DFT results

A lattice N atom given an initial recoil energy in boron nitride (BN) in F-43m, #216 (individual trajectory, 184-atom cell, T = 0 K, struck atom bound to 4 B atoms and given 97.2 eV of kinetic energy, directed about 3° from [-1-1-1] and 3° from the direction of a bonding partner, B atom 1.6 Å forward along the recoil axis at a lateral offset of 0.1 Å) was studied in RPBE on r2SCAN geometries (remark: not checked against measurements), where its potential energy over the perfect crystal's (at the trajectory's highest frame) equals 65.45 eV. Within r2SCAN meta-GGA, a recoiling Ga atom in GaP in F-43m (bonded to 4 P, 144-atom cell at 0 K, kicked along [0.27 -0.77 1], 48° from pointing at a bonded neighbour, on a line that passes 0.9 Å from the Ga atom 3.8 Å ahead, one trajectory after a recoil of 13.1 eV) (remark: not checked against measurements) is found to have a potential energy over the perfect crystal's (at the trajectory's highest frame) of 10.13 eV.